We ran r²SCAN on Zn-site-doped InGaZnO4 (R3m, Mg/(Mg + Zn) = 6.25 at.%, N_Mg = 7.7×10²⁰ cm⁻³) (crystal with Ga and Zn in separate layers, periodic array of neutral dopants, at the undoped r2SCAN lattice, site symmetry 3m) (remark: not checked against measurements) and found that its mean nearest-neighbour distance of magnesium is 1.988 Å, its distance from Mg to its closest neighboring atom is 1.986 Å, its longest Mg nearest-neighbor bond length is 1.995 Å, its Mg displacement from the substitutional site is 0.08 Å and its mean nearest-neighbour distance at the substitution site in the pristine host is 1.987 Å.
When InP (F-43m) at a substitutional Mg doping level of 6.1×10²⁰ cm⁻³ (In-site dopant fraction x = 3.12%) (charge-neutral periodic doping, cell fixed to the undoped r2SCAN+rVV10 lattice, dopant site symmetry -43m) is calculated with r²SCAN (remark: not checked against measurements), the mean nearest-neighbour distance of magnesium is 2.516 Å, the Mg displacement from the substitutional site is 0.00 Å and the mean nearest-neighbour distance at the substitution site in the pristine host is 2.549 Å.